{"compound": "As3GaIn2", "space_group": "P3m1", "system": "P3m1 configuration, 33% heteroatomic pairs", "method": "PBE", "formation enthalpy [eV/atom]": -0.24}
{"compound": "CaCdS8Zn6", "space_group": "P-42m", "method": "r²SCAN", "formation enthalpy [eV/atom]": -1.06}
{"compound": "MoO9W2", "space_group": "Cmmm", "method": "PBE", "remark": "doubtful: it includes the strain energy of another functional's geometry", "formation enthalpy [eV/atom]": -2.05}
{"compound": "Fe2CoNi", "space_group": "Imm2", "method": "PBE", "formation enthalpy [eV/atom]": 0.05}